rearranged form of bare monoclinic HfO2(001), then modified (added HCl: 0.9 per nm²), recoil ejection of OH from the surface, OH launched as a whole with 7.646 eV along the outward normal, its O having 2 bonds to surface Hf and lying 0.94 Å below the outermost atom, 1.06 nm² surface cell, T = 0 K, single trajectory by r2SCAN molecular dynamics → force on OH at 73.22 fs (positive back toward the surface) 0.37 eV/Å